α-magnesium chloride was studied in BLYP+D3(BJ), where its lowest zone-center optical phonon frequency (negative if imaginary) equals 166.2 cm-1. CoNiGeSi (Pmmm) (at 3 GPa) was studied in DFT-PBEsol, where its average DOS within approximately ±0.2 eV of the Fermi level equals 0.570 states/eV per atom and its mean carrier speed at the Fermi energy equals 4.648 10⁵ m/s. Within MACE-MPA-0 (machine-learned potential), L12 NbCo$_{3}$ (Pm$\bar{3}$m) is found to have a bulk elastic modulus of 235 GPa. Within DFT-PBEsol, PtPd$_{2}$NiSi$_{2}$ (P$\bar{4}$m2) is found to have an average DOS within approximately ±0.2 eV of the Fermi level of 0.505 states/eV per atom.